First-principles data

crystal	space group	system	functional	result
SnSiO4	I-4	-0.5% biaxial strain in the (110) plane	PBE+D3(BJ)	V/N 17.2 Å³/atom
hexagonal strontium digallide	No. 191	-	DFT (r2SCAN)	V/N 25.7 Å³/atom
cubic RuFe	No. 221	-	hybrid DFT (HSE06)	net magnetization 2.06 μ_B/atom
ZnSiBr6	-	sheet	GLLB-SC	theoretical minimum vertical band gap 4.394 eV